hydroxylated (1̄11) face of monoclinic-phase ZrO₂ bearing 4.5 bridging OH groups per square nanometer, surface Zr atom (bonded to 6 O; 1.9 Å below the adsorbate-free surface's top heavy atom) beside reacted Ta(NMe2)5 (turned into C10H31N5Ta (with H from the slab, on O)), surface coverage 0.75 nm⁻² / r2SCAN+rVV10 (remark: other products may be lower) / shortest bond length Zr-O: 2.07 Å / longest bond length Zr-O: 2.16 Å